DFT results

| crystal | space group | system | functional | remark | average in-plane stress (tensile positive) [GPa] |
|---|---|---|---|---|---|
| Ga$_2$Al$_2$SnO$_8$ | C2/m, No. 12 | +2% biaxial strain in (100), no Poisson relaxation | DFT (r2SCAN) | - | 8.889 |
| Ti$_4$NiP | P4/mcc, No. 124 | biaxial ε$_∥$ = -0.75%, (100) plane | DFT (PBEsol) | doubtful | -1.559 |